Crystal  Symmetry  System  Functional  Remark  Surface energy σ [J m⁻²]  experiment
Hf6C5  C2/m  (1 3 1) surface  DFT-r2SCAN  -  2.00  -
IrZn4  I4/m  (211) surface  DFT-r2SCAN  -  1.27  -
Ag2In2Te3S  C2  (0 0 1) surface  r2SCAN+rVV10  -  0.43  -
Sr3La(CN2)2F5  Cm  (1 1 -2) surface  DFT-r2SCAN  may be polar  1.01  -
Ti6PtSb  Pm-3  (1 0 0) surface  DFT-r2SCAN  -  1.81  -
CrO2  Pnma  (2 0 1) surface  DFT-r2SCAN  -  0.97  -
SrLa8Sc7O24  P-1  (0 2 1) surface  DFT-r2SCAN  -  0.96  -
Tb2PdAl4Ge2  I4/mmm  (100) surface  DFT-r2SCAN  -  1.14  -
delafossite AuAlO2  R-3m  (01-15) surface  DFT-r2SCAN  -  1.30  -
K3Hg8In3  Immm  (103) surface  r2SCAN+rVV10  perhaps lowered by a distortion  0.50  -
Li2PbO3  C2/c  (110) surface  DFT-r2SCAN  -  0.78  -
Li3SrP2  C2/m  (2 0 1) surface  DFT-r2SCAN  -  0.66  -
Sc2RhGa  P4/mmm  (110) surface  r2SCAN+rVV10  -  1.63  -
W3Mo  Fm-3m  (331) surface  DFT-r2SCAN  -  3.63  -
Bi2AsTe  R-3m  (0001) surface  r2SCAN+rVV10  -  0.46  -
Ta2Ge  Pnma  (0 0 1) surface  DFT-r2SCAN  -  2.29  -
Cu  -  (3 3 1) surface  r2SCAN+rVV10  -  2.12  Cu (fcc, Fm-3m): mean surface energy 1.75 J/m²
MoP2O7  C2  (1 0 0) surface  r2SCAN+U  -  0.93  -
Sc5Pd2Ga5  Immm  (0 3 1) surface  DFT-PBEsol  -  1.44  -
MgCuAs  Pnma  (101) surface  DFT-PBEsol  -  0.81  -
Sc3Ni2Al4  P-6  (10-10) surface, non-spin-polarized  DFT-r2SCAN  -  1.82  -
CuHg8Cd3Te12  P1  (0 1 0) surface  r2SCAN+rVV10  -  0.31  -
LiBiMgO4  Imma  (1 0 0) surface  DFT-r2SCAN  -  1.01  -
SrAg8Al4  I4/mmm  (1 0 0) surface  DFT-r2SCAN  -  0.98  -
MnPdTe4  C2/m  (1 0 0) surface  r2SCAN+rVV10  -  0.28  -
LaGdO2  R-3m  (10-17) surface  DFT-r2SCAN  -  1.06  -
Sr2InRuO6  C2/m  (110) surface  DFT-r2SCAN  may be polar  1.55  -
perovskite HoCrO3  -  (0 0 1) surface  r2SCAN+U  -  1.89  -
Na2UTiO6  P21/c  (0 1 0) surface  DFT-r2SCAN  -  0.84  -
Zr8O3N2  C2/m  (1 0 0) surface  DFT-r2SCAN  -  1.65  -
Y6Bi17VO36  P1  (120) surface  DFT-r2SCAN  -  0.45  -
W2N3  Cm  (1 3 0) surface  DFT-r2SCAN  -  2.57  -